Simulation summary

[HSE06 on r²SCAN geometries] amorphous In-Ga-Zn-O (In:Ga:Zn = 10:1:1), In atom (bonded to 6 O; 3.51 Å from the defect) at an O vacancy holding two H (charge 0; as two H on metals; the missing O was bonded to 2 Ga and 1 Zn; nearest metals Ga at 1.6 Å, Ga at 2.1 Å, Zn at 2.1 Å, Ga at 3.2 Å and In at 3.5 Å) (remark: such values missed their lab check, which had only other elements; a learned potential made the glass; includes a lasting rearrangement of the glass): ¹¹⁵In NMR quadrupolar coupling parameter C_Q = 222 MHz
[LAK on r²SCAN geometries] amorphous In-Ga oxide (In:Ga = 1:2), In atom (bonded to 4 O; to 5 O without the defect; 2.68 Å from the defect) at interstitial H (charge -1; as H on metal; nearest metals Ga at 1.8 Å, In at 2.0 Å, In at 2.7 Å, Ga at 3.2 Å and In at 3.4 Å) (remark: such values missed their lab check, which had only other elements; a learned potential made the glass; usually not the lowest form at this charge): ¹¹⁵In NMR quadrupolar coupling parameter C_Q = 386 MHz
[r²SCAN] amorphous ternary oxide containing indium and zinc in a mole ratio of 5 to 1, In atom (bonded to 5 O; 3.22 Å from the defect) at an O vacancy holding one H (charge +1; as H on metal; the missing O was bonded to 2 In and 1 Zn; nearest metals Zn at 1.9 Å, In at 2.2 Å, In at 2.5 Å, Zn at 3.2 Å and In at 3.2 Å) (remark: such values missed their lab check, which had only other elements; a learned potential made the glass): ¹¹⁵In NMR quadrupolar coupling parameter C_Q = 292 MHz, EFG asymmetry parameter η = 0.69
[HSE06 on r²SCAN geometries] amorphous In-Ga-Zn-O (In:Ga:Zn = 1:4:1), In atom (bonded to 6 O; 3.63 Å from the defect) at an O vacancy (charge 0; the missing O was bonded to 3 In and 1 Ga; nearest metals Ga at 1.6 Å, In at 1.8 Å, In at 2.6 Å, In at 2.7 Å and Ga at 3.2 Å) (remark: such values missed their lab check, which had only other elements; a learned potential made the glass): ¹¹⁵In NMR quadrupolar coupling parameter C_Q = -192 MHz